DFT results

Hf2GaN (R-3m), Zr substituting for Hf, 1 in 14 / r2SCAN / energy of substitution: -0.2 eV
tetragonal GaAgV (P4/nmm, #129), tantalum-for-vanadium substitution (Ta_V), 1 out of 8 / LDA (remark: doubtful: it includes the strain energy of another functional's geometry) / energy of substitution: 0.5 eV
skutterudite Fe4EuSb12, manganese-for-iron substitution (Mn_Fe), 1 out of 8 / PBEsol (remark: not the ground state; doubtful: the cells may be in different spin or electronic states, so their differences needn't come from the stated change) / energy of substitution: 0.1 eV
tetragonal PdZr2Hf (P4/mmm, #123), nickel-for-palladium substitution (Ni_Pd), 1 out of 8 / PET-OMat-S (machine-learned potential) / energy of substitution: 0.7 eV
orthorhombic Cd3MgSeTe3 (Amm2, #38), antimony-for-selenium substitution (Sb_Se), 1 out of 4 / mBEEF (remark: doubtful: it includes the strain energy of another functional's geometry) / energy of substitution: 2.1 eV
1T-PtSe2 (P-3m1), Ga substituting for Pt, 1 in 9 / r2SCAN+D3(BJ) / energy of substitution: -0.1 eV
trigonal SnAlO3 (P-31m, #162), zinc-for-aluminum substitution (Zn_Al), 1 out of 6 / mBEEF (remark: doubtful: it includes the strain energy of another functional's geometry) / energy of substitution: 6.8 eV
trirutile-type Bi2MgO6, nickel-for-bismuth substitution (Ni_Bi), 1 out of 8 / HSE06 (remark: doubtful: it includes the strain energy of another functional's geometry) / energy of substitution: 3.8 eV
chromium gallium carbide MAX phase, beryllium-for-chromium substitution (Be_Cr), 1 out of 16 / PBEsol / energy of substitution: 0.9 eV
trigonal Mo3NbSe6Te2 (P3m1, #156), iodine-for-tellurium substitution (I_Te) (site 1 of 2), 1 out of 8 / r2SCAN+SOC (remark: doubtful: it includes the strain energy of another functional's geometry) / energy of substitution: 1.0 eV
ScCu9Ga2 (R-3m), In substituting for Ga, 1 in 8 / PET-OMAD-S (machine-learned potential) / energy of substitution: 0.0 eV
tetragonal indium monotelluride (I4/mcm, #140), bismuth-for-indium substitution (Bi_In) (4-fold site), 1 out of 16 / HSE06 (remark: doubtful) / energy of substitution: 1.2 eV
monoclinic Al2Sr3Ge4 (C2/m, #12), zinc-for-aluminum substitution (Zn_Al), 1 out of 6 / r2SCAN / energy of substitution: 0.3 eV
orthorhombic SnSi3CGe3 (Pmm2, #25), nitrogen-for-carbon substitution (N_C), 1 out of 4 / LDA (remark: doubtful: it includes the strain energy of another functional's geometry) / energy of substitution: -2.3 eV
hexagonal ZnIrNb (P-62m, #189), magnesium-for-zinc substitution (Mg_Zn), 1 out of 9 / PET-OMat-S (machine-learned potential) / energy of substitution: 0.4 eV
rhombohedral RhCs3F6 (R-3, #148), barium-for-cesium substitution (Ba_Cs) (site 1 of 2), 1 out of 9 / WC (remark: doubtful: it includes the strain energy of another functional's geometry) / energy of substitution: -1.2 eV
La3Ir2 (R-3), Gd substituting for La (14-fold site), 1 in 18 / r2SCAN / energy of substitution: -0.2 eV
InGa5N5Sb (P3m1), C substituting for N (site 3 of 5), 1 in 15 / LDA (remark: doubtful: it includes the strain energy of another functional's geometry) / energy of substitution: 3.4 eV
Hg5ZnS6 (P3m1), Cd substituting for Hg (site 2 of 5), 1 in 20 / PBEsol / energy of substitution: -0.9 eV
Ta2WMo3N4 (P4mm), O substituting for N (site 2 of 4), 1 in 16 / HSE06 / energy of substitution: -0.5 eV
Mo2GaC MAX phase (P63/mmc), Ru substituting for Mo, 1 in 16 / HSE06 / energy of substitution: 0.6 eV
Ca2PtPd (P4/mmm), Ag substituting for Pd, 1 in 8 / r2SCAN / energy of substitution: 0.6 eV
indium nitride, manganese-for-indium substitution (Mn_In), 1 out of 18 / r2SCAN / energy of substitution: 0.3 eV
monoclinic Al2Ag5Au5 (C2/m, #12), nickel-for-aluminum substitution (Ni_Al), 1 out of 6 / r2SCAN+rVV10 (remark: doubtful) / energy of substitution: 1.0 eV